With r²SCAN+D3(BJ), we obtain for GaSbSeTe2 (space group C2/m) (at the lattice parameters of ScSbSeTe2) an average nearest-neighbor distance of 2.752 Å and an average Ga-site bond length (6 nearest neighbors) of 2.768 Å.

With r2SCAN, we obtain for NiSn (space group P21/m) (on the lattice of CuSn) a lowest zone-centre optic mode frequency (negative when imaginary) of 55.85 cm-1.

With r2SCAN, we obtain for Cs3H2F (space group Immm) (remark: without LO-TO splitting) a highest phonon wavenumber at q = 0 (without LO–TO splitting) of 612 cm-1.

With PBEsol, we obtain for Bi4O7 (space group P-1) (remark: doubtful) a static dielectric constant κ of 38.2.

Calculations on RhBa2 (space group Fm-3m) (at the lattice parameters of Sr2Rh) with PBEsol yield a lowest zone-centre optic mode frequency (negative when imaginary) of 86.95 cm-1.

Calculations on L12 GaFe3 (-2% isotropic strain within the (001) plane) with HSE06 yield a calculated energy band gap of 0.00 eV.

Calculations on GaZn2Y (space group Amm2) with PET-OMat-S (machine-learned potential) (remark: without LO-TO splitting) yield a highest phonon wavenumber at q = 0 (without LO–TO splitting) of 212 cm-1.

Calculations on Zn2Cu2MgSr (space group P-3m1) with AM05 yield a volume per atom of 19.0 Å³/atom.

Calculations on ZnRu2La2 (space group Immm) with MACE-MPA-0 (machine-learned potential) yield a volume per atom of 21.9 Å³/atom.

With PBEsol, we obtain for CuMgCa (space group I4mm) a volume per atom of 21.7 Å³/atom.

With PBEsol, we obtain for AlLa3S6 (space group P3m1) a heat of formation of -1.72 eV per atom.

Calculations on Al5GaP6 (space group C222) with HSE06 yield a calculated direct gap Eg,dir of 2.309 eV.